Simulation summary

When Ti4HfN5 (space group I4/m) is calculated with GGA-PBEsol, the E_form is -1.94 eV/atom. When Hg2CdMg2S5 (space group I-4m2) is calculated with SevenNet-l3i5+D3(BJ) (machine-learned potential), the E_form is -0.81 eV/atom. We ran PBE+D3(BJ) on Bi4Sb4S6Te3Se3 (space group Pm) and found that its E_form is -0.28 eV/atom. We ran GGA-PBE on a sheet of SnGeTeSe3 and found that its E_form is -0.15 eV/atom.